Computed values

Task: estimate the MACE-MPA-0 (machine-learned potential) result for BaOsPtO6 in P-31c (remark: without LO-TO splitting).
Answer: top optical phonon 628 cm-1

Q: What does HSE06 give for Pb3MgHg2Te6 in Cmmm?
A: The computed band gap is 0.0 eV.

Q: What does r²SCAN give for PtAgCuAl in Pmmm (-0.8% biaxial strain parallel to (001))?
A: The density of states within about 0.2 eV of the Fermi level is 0.335 states/eV per atom, the mean Fermi velocity is 7.897 10⁵ m/s, the energy relative to the unstrained cell is 1.513 meV/atom and the mean in-plane stress, positive in tension is -2.132 GPa.

Q: What does PBEsol+DMFT give for MnNi2 in P21/m (-3% axial strain in the [100] direction)?
A: The largest lasting moment of a d shell in the paramagnet is 2.824 μB and the largest instantaneous moment of a d shell is 3.188 μB.

Q: What does SOGGA give for BaAg2P2 in I4/mmm?
A: The energy of formation is -0.5 eV/atom.

Task: estimate the HSE06 result for Zn4SnTe4Se in Cm.
Answer: computed band gap 1.6 eV

Task: estimate the PET-OMat-S (machine-learned potential) result for Zn4SnTe5 in Imm2.
Answer: energy of formation -0.4 eV/atom

Task: estimate the OFR2 result for CrNi3Al2 in Cmmm (parallel spin configuration).
Answer: largest spin moment on one atom 2.710 μB

Q: What does SevenNet-l3i5+D3(BJ) (machine-learned potential) give for strontium monoaluminate (SrAl2O4) in P21/m (remark: without LO-TO splitting)?
A: The top optical phonon is 690 cm-1.

Task: estimate the LDA result for Cd2Mg2SeTe3 in P3m1.
Answer: computed smallest direct gap 0.932 eV

Task: estimate the LDA result for Zr3VO in Cmcm (ferromagnetic (001) planes stacked antiferromagnetically).
Answer: density of states within about 0.2 eV of the Fermi level 1.184 states/eV per atom and largest spin moment on one atom 0.800 μB

Q: What does SevenNet-l3i5 (machine-learned potential) give for manganic oxide (Mn2O3) in R-3 (-2% biaxial strain parallel to (0001)) (remark: doubtful)?
A: The energy relative to the unstrained cell is 6.210 meV/atom and the mean in-plane stress, positive in tension is -5.275 GPa.

Q: What does PBEsol give for Cu2In3Sn2 in C2/m?
A: The elastic Debye temperature is 153.0 K.

Task: estimate the PET-OMAD-S (machine-learned potential) result for indium digermanate (In2Ge2O7) in Fd-3m ((111) biaxial strain, ε_∥ = +1.5%, ε_⊥ = 0).
Answer: energy relative to the unstrained cell 6.262 meV/atom and mean in-plane stress, positive in tension 6.104 GPa

Task: estimate the PBEsol result for orthorhombic perovskite yttrium orthoscandate (+1% axial strain in the [100] direction).
Answer: median energy of the optical transitions 8.114 eV, energy relative to the unstrained cell 0.918 meV/atom and uniaxial stress, positive in tension 2.576 GPa

Task: estimate the r²SCAN result for TiSn3S7Se in R3m (+2% axial strain along [0001] at fixed cross-section).
Answer: energy relative to the unstrained cell 2.541 meV/atom and uniaxial stress, positive in tension 1.857 GPa